With HSE06 on r²SCAN+rVV10 geometries, we obtain for w-BeO with a 180° domain wall on (21-30) (an IDB* with a kink every 2½ cells, whose step moves those kinks, at +4% biaxial strain across the polar axis) (remark: not checked against measurements; small changes of the gap are unreliable) a calculated band gap (of a single domain, on the supercell's k-mesh) of 8.78 eV, a calculated band gap (with the walls, on the supercell's k-mesh) of 8.70 eV, a VBM shift relative to a single domain of 0.05 eV and a conduction-band edge shift relative to a single domain of -0.03 eV.